We ran DFT (r2SCAN) on Pd12VY3 [P4/mmm] and found that its DOS at EF is 0.38 per eV per atom. When Y3Ca2S6 [C2/m] is calculated with DFT (r2SCAN), the average Bader volume of Ca is 13.4 Å^3, the average Bader volume of Y is 14.7 Å^3 and the average Bader volume of S is 32.0 Å^3. When SnScRbBr6 [P312] is calculated with r2SCAN+rVV10, the ΔE(VB1–VB2) is 1.09 eV. We ran DFT (r2SCAN) on Ga7Ba2Si [P-4m2] and found that its unscreened intraband plasma energy is 4.92 eV, its minimum principal-axis bare plasma energy ħω_p,min is 1.79 eV, its lowest plasmon energy is 12.14 eV, its plasmonic FOM (−Re ε/Im ε) at 633 nm is 0.01, its absorptance averaged over the solar spectrum in the opaque limit is 38 % and its luminous transmittance T_lum for a 10 nm thin film is 17 %. When IrRuNi2 [I-4m2] is calculated with DFT (r2SCAN), the plasma energy is 5.88 eV, the RMS Fermi velocity is 4.30 ×10⁵ m/s, the electrical resistivity times electron MFP is 6.53 ×10⁻¹⁶ Ω m², the lowest free-carrier plasma energy is 3.42 eV, the largest principal plasma frequency is 6.79 eV and the electrical resistivity times electron mean free path (ρ·λ) for transport along the best axis is 5.11 ×10⁻¹⁶ Ω m². When PtPd6Mg [Fm-3m] is calculated with DFT (r2SCAN), the interband imaginary permittivity ε″ at 3 eV is 9.2 and the interband imaginary permittivity ε″ at 5 eV is 5.1. We ran DFT (r2SCAN) on Ga2Cu3Pd4 [P-3m1] and found that its real part ε1 of the complex permittivity for 633 nm light is -9.5 and its imaginary permittivity ε″ at 633 nm is 11. We ran DFT (r2SCAN) on BaGe3 [P6_3/mmc] and found that its DOS at EF is 0.34 per eV per atom. We ran DFT (r2SCAN) on La5Si2C2 [Pbam] and found that its La 5d PDOS at EF (states/eV/La atom) is 0.17, its La 4f PDOS at EF (states/eV/La atom) is 0.029, its Si 3p PDOS at EF (states/eV/Si atom) is 0.084 and its C 2p PDOS at EF (states/eV/C atom) is 0.046. When Nb5Ti5Sb6 [Amm2] is calculated with DFT (r2SCAN), the formation enthalpy is -0.38 eV per atom. When MnV3P4O16 [Pm] is calculated with r2SCAN+U, the single-crystal elastic constant C46 is 2.7 GPa. When TiPu2F8 [C2/m] is calculated with r2SCAN+U, the hull distance is 104 meV/atom and the density is 6.81 g/cm³.